crystal	theory	remark	surface-diffusion hop rate per path, lowest-barrier direction, 25 °C [s⁻¹]
single sodium adatom on the clean (100) surface of germanium with a p(2×2) buckled-dimer reconstruction	transition-state theory on PBEsol with r²SCAN+rVV10's prefactor	the same calculation in r2SCAN+rVV10 missed its lab check on barriers; it lies within the top layers, so is no ordinary adatom	5.5e+10
lone Sb adatom on Ti-terminated TiN(111) with nothing else adsorbed	transition-state theory on RPBE with rev-vdW-DF2's prefactor	the same calculation in r2SCAN+rVV10 missed its lab check on barriers; the program warned about an electronic state; the slab's magnetism may be an artefact	3.3e+10